nickel silicide (Ni3Si) (Pm-3m), Br hopping between interstitial positions, resting configuration: Br substitutes for Si and expels it, in Br2 gas at 1 bar, ideal dilute solution without compound formation by RPBE + harmonic transition-state theory on rescaled r2SCAN geometries and vibrations (remark: not checked against measurements; the small cell strains the interstitial, raising its energy; the small cell strains the saddle, raising its energy; one saddle of the network is mostly a move of host atoms, with an assumed prefactor; reaching this path from the most stable site may cost more) → log10 permeability in atoms/(m·s) at 100 °C -87.3, log10 permeability in atoms/(m·s) at 400 °C -40.6, log10 permeability in atoms/(m·s) at 800 °C -19.0
Ru2Al3 (I4/mmm), S migration by the interstitial mechanism, in the fastest direction, within the (001) plane, under 1 bar of S2, as if the solution stayed dilute and no compound formed by r2SCAN + harmonic transition-state theory (remark: not checked against measurements) → log10 permeability in atoms/(m·s) at 100 °C -37.9, log10 permeability in atoms/(m·s) at 400 °C -13.5, log10 permeability in atoms/(m·s) at 800 °C -2.2
RhSi (Pnma), P migration by the interstitial mechanism, at rest P takes a site of Si and pushes that atom out, in the fastest direction, along [010], under 1 bar each of PH3 and H2, as if the solution stayed dilute and no compound formed by r2SCAN + harmonic transition-state theory (remark: not checked against measurements; the lowest interstitial has a host atom off its site, which may take a high barrier to reach; in the undisturbed crystal it would dissolve less, bind to vacancies more strongly and perhaps move faster; one saddle of the network is mostly a move of host atoms, with an assumed prefactor; one hop wasn't confirmed by a DFT saddle, so a barrier may be higher; reaching this path from the most stable site may cost more) → log10 permeability in atoms/(m·s) at 100 °C -24.5, log10 permeability in atoms/(m·s) at 400 °C -3.7, log10 permeability in atoms/(m·s) at 800 °C 6.2
titanium aluminum nitride (TiAlN2) (I41/amd), Br hopping between interstitial positions, ground state Br_N with the N atom pushed out, fast direction lying in (001), p(Br2) = 1 bar, infinite dilution, compound formation suppressed by PBEsol + harmonic transition-state theory on rescaled r2SCAN geometries and vibrations (remark: not checked against measurements; the small cell strains the interstitial, raising its energy; the small cell strains the saddle, raising its energy; one saddle of the network is mostly a move of host atoms, with an assumed prefactor; a lower path may have been missed) → log10 permeability in atoms/(m·s) at 100 °C -164.9, log10 permeability in atoms/(m·s) at 400 °C -84.0, log10 permeability in atoms/(m·s) at 800 °C -46.5
molybdenum silicide (MoSi2) (I4/mmm), S hopping between interstitial positions, (001) in-plane, fastest direction overall, S2 gas at 1 bar, extrapolated from infinite dilution assuming no compound forms by PBEsol + harmonic transition-state theory on rescaled r2SCAN geometries and vibrations (remark: not checked against measurements) → log10 permeability in atoms/(m·s) at 100 °C -68.8, log10 permeability in atoms/(m·s) at 400 °C -30.4, log10 permeability in atoms/(m·s) at 800 °C -12.6
WN (Pm-3m), C migration by the interstitial mechanism, on the way C takes a site of N and pushes that atom out, under 1 bar each of CH4 and H2, as if the solution stayed dilute and no compound formed by r2SCAN+rVV10 + harmonic transition-state theory on rescaled r2SCAN geometries and vibrations (remark: not checked against measurements; a lower path may have been missed; reaching this path from the most stable site may cost more; beyond the dilute limit, so only a formal value) → log10 permeability in atoms/(m·s) at 800 °C -3.3
NbN (P-6m2), F migration by the interstitial mechanism, in the fastest direction, along [001], under 1 bar each of HF and H2, as if the solution stayed dilute and no compound formed by r2SCAN+rVV10 + harmonic transition-state theory on rescaled r2SCAN geometries and vibrations (remark: not checked against measurements) → log10 permeability in atoms/(m·s) at 100 °C -66.3, log10 permeability in atoms/(m·s) at 400 °C -29.0, log10 permeability in atoms/(m·s) at 800 °C -11.6
ZrSi2 (Cmcm), He migration by the interstitial mechanism, in the fastest direction, along [001], under 1 bar of He, as if the solution stayed dilute and no compound formed by r2SCAN+rVV10 + harmonic transition-state theory on rescaled r2SCAN geometries and vibrations (remark: not checked against measurements; reaching this path from the most stable site may cost more) → log10 permeability in atoms/(m·s) at 100 °C -43.1, log10 permeability in atoms/(m·s) at 400 °C -16.9, log10 permeability in atoms/(m·s) at 800 °C -4.6
V (Im-3m), B hopping between interstitial positions, p(B2H6) = p(H2) = 1 bar, assuming a dilute solution and no compound formation by r2SCAN + harmonic transition-state theory (remark: this method missed its lab check on diffusivities; run without spin, though r2SCAN would give the crystal moments; beyond the dilute limit, so only a formal value) → log10 permeability in atoms/(m·s) at 100 °C 21.5, log10 permeability in atoms/(m·s) at 400 °C 24.6, log10 permeability in atoms/(m·s) at 800 °C 26.2
TiSi2 (Cmcm), P migration by the interstitial mechanism, at rest P takes a site of Si and pushes that atom out, in the fastest direction, along [001], under 1 bar of P2, as if the solution stayed dilute and no compound formed by r2SCAN + harmonic transition-state theory (remark: not checked against measurements; the lowest interstitial has a host atom off its site, which may take a high barrier to reach; in the undisturbed crystal it would dissolve less, bind to vacancies more strongly and perhaps move faster; one saddle of the network is mostly a move of host atoms, with an assumed prefactor; a lower path may have been missed; reaching this path from the most stable site may cost more) → log10 permeability in atoms/(m·s) at 100 °C -42.2, log10 permeability in atoms/(m·s) at 400 °C -15.8, log10 permeability in atoms/(m·s) at 800 °C -3.5
Ta (P42/mnm), C migration by the interstitial mechanism, in the fastest direction, nearly isotropic, under 1 bar each of CH4 and H2, as if the solution stayed dilute and no compound formed by r2SCAN+rVV10 + harmonic transition-state theory on rescaled r2SCAN geometries and vibrations (remark: the same calculation in r2SCAN missed its lab check on diffusivities; beyond the dilute limit, so only a formal value) → log10 permeability in atoms/(m·s) at 100 °C 14.0, log10 permeability in atoms/(m·s) at 400 °C 20.2, log10 permeability in atoms/(m·s) at 800 °C 23.2
Nb-Al compound NbAl3 (I4/mmm), Cl hopping between interstitial positions, fastest diffusion direction, in the (001) plane, p(HCl) = p(H2) = 1 bar, assuming a dilute solution and no compound formation by r2SCAN + harmonic transition-state theory (remark: not checked against measurements) → log10 permeability in atoms/(m·s) at 100 °C -75.4, log10 permeability in atoms/(m·s) at 400 °C -34.0, log10 permeability in atoms/(m·s) at 800 °C -14.8
Ta4N3 (I4/mmm), C migration by the interstitial mechanism, on the way C takes a site of N and pushes that atom out, in the fastest direction, within the (001) plane, under 1 bar each of CH4 and H2, as if the solution stayed dilute and no compound formed by r2SCAN + harmonic transition-state theory (remark: not checked against measurements; a lower path may have been missed) → log10 permeability in atoms/(m·s) at 100 °C -36.9